| Compound | Symmetry | System | observed | Functional | Computed Eg (direct) [eV] |
|---|---|---|---|---|---|
| α-SnO | - | 2D sheet, 4-layer stack | bulk SnO (P4/nmm): smallest direct gap = 2.5 eV | LDA | 1.614 |
| CaH2O2 | P-3m1 | 2D sheet, 3-layer stack | - | vdW-DF-cx | 4.066 |
| wurtzite ZnS | P63mc | (10-10) surface, 13.3 Å thick film | bulk ZnS (2H, P63mc): band gap = 3.91 eV (2 K, gap at Gamma) | PBE0@PBE | 4.045 |
| Mg2Hg2ZnTe5 | Cm | - | - | PBEsol | 0.671 |